Calculations on the P_O defect in cristobalite-type germania (P41212) (substituted fraction x = 1/16) with AM05 (remark: doubtful) yield a theoretical widest band gap in the vicinity of the Fermi level of 1.177 eV. As measured, undoped GeO2 (rutile, P42/mnm) has an optical gap of 5.35 eV (direct-allowed transition). Calculations on Sc3Ni2Ga (P4/mmm) with PBEsol yield a softest optical mode frequency at q = 0 (negative if unstable) of 99.48 cm-1. With PBEsol, we obtain for a slab model of the (001) surface of Ba2Sr2Zn (thickness ≈ 13 Å, indices referred to the ordered cell, Eu substituted for the outermost Sr) an electronic DOS in a window of about ±0.2 eV centered on the Fermi energy of 1.515 states/eV per atom, a spin polarization near E_F of 37.50 % and a highest spin moment of any atom of 7.290 μ_B. With HSEsol, we obtain for ZrWTa2C4 (P-1) a theoretical band gap of 0.0 eV. Calculations on Ta3NbW8 (Cm) with PBEsol yield an electronic DOS in a window of about ±0.4 eV centered on the Fermi energy of 0.454 states/eV per atom, an isotropic shear modulus μ (Hill approximation) of 129.3 GPa, a VRH Young's modulus of 336.4 GPa, a max. Γ phonon freq. (computed cell) of 253.2 cm-1, a mixing enthalpy with respect to Cmcm TaW2 and Cmcm NbW2 of 0.290 meV atom⁻¹ and a ν_H of 0.301. Calculations on RbKNaSb (F-43m) with HSE06 yield a theoretical minimum direct energy gap of 1.274 eV and a direction-averaged hole mass m_h (harmonic mean) of 0.348 mₑ. Calculations on ScTiTaO6 (P42nm) with SevenNet-0+D3(BJ) (machine-learned potential) yield an isotropic shear modulus μ (Hill approximation) of 84.31 GPa, a VRH Young's modulus of 222.6 GPa, a C11 of 251.9 GPa, a C12 of 184.1 GPa, a C13 of 149.5 GPa and a C33 of 404.7 GPa. With MACE-MPA-0 (machine-learned potential), we obtain for the (10-10) surface of LaCu3Ge2 (P63/mmc) (10.6 Å film) a surface energy γ of 1.1 J/m². With LDA, we obtain for a neutral Y vacancy in YAlSi2 (P-3m1) (32-atom cell) (remark: doubtful) an electronic DOS in a window of about ±0.4 eV centered on the Fermi energy of 0.266 states/eV per atom. Calculations on a sheet of Sb3AsS6 (Pmc21) (2 layers) with HISS (remark: doubtful) yield an IP of 6.3 eV. Calculations on the Hf_Lu defect in LuPtAl (Pnma) (substituted fraction x = 1/8) with TM yield an electronic DOS in a window of about ±0.4 eV centered on the Fermi energy of 0.495 states/eV per atom. With r2SCAN, we obtain for CaZn2GaAl (100) (I-4m2) (4.1-Å-thick slab) a theoretical band gap of 0.0 eV.